Ca3Ni4Ge2 [#12] by r2SCAN meta-GGA -> field gradient Vzz (Ge) 11.2 ×10²¹ V/m², field gradient's asymmetry (Ge) 0.26, quadrupole coupling size (Ge) 52.9 MHz, highest NQR line (Ge) 8.76 MHz
ordered Rb0.5K0.5BeCl3 [#15] by r²SCAN+rVV10 -> electron density of states mass 0.48 m_e, effective density of conduction states at 300 K 8.3e+18 per cm³, distance to the next conduction band 0.44 eV, hole mass 4.5 m_e, hole density of states mass 7.6 m_e, effective density of valence states at 300 K 5.2e+20 per cm³
Li2TiS3 [#12] by r2SCAN meta-GGA -> elastic constant (C44) 29.6 GPa, elastic constant (C55) 30.2 GPa, elastic constant (C66) 43.1 GPa, elastic constant (C15) 2.4 GPa, elastic constant (C25) 1.9 GPa, elastic constant (C35) 0.9 GPa
BaIrIn6 [#123] by r2SCAN meta-GGA -> elastic constant (C11) 102 GPa, elastic constant (C12) 38.2 GPa, elastic constant (C13) 43.1 GPa, elastic constant (C33) 92.4 GPa, elastic constant (C44) 27.9 GPa, elastic constant (C66) 31.4 GPa